DFT results

Calculations on interstitial N next to interstitial N in 4H-SiC in P63mc (4H polytype, charge -2, Cs symmetry, local vibrational mode: the 3rd highest of 6 found about its light atoms, shared by the defect's N and N) with DFT (r2SCAN) (remark: further local modes may be missing) yield a fraction of the mode's kinetic energy on one of the two N atoms of the defect of 0.44, a mode KE fraction on one C (1.44 Å from defect N) of 0.31, a fraction of the mode's kinetic energy on the other of the two defect N atoms of 0.10, a mode KE fraction on one Si (1.68 Å from defect N) of 0.06, a fractional contribution to the mode kinetic energy from a C atom in the neighbourhood of the defect of 0.02 and a polar angle θ of the displacement relative to c (one N of the two in the defect) of 15 degrees.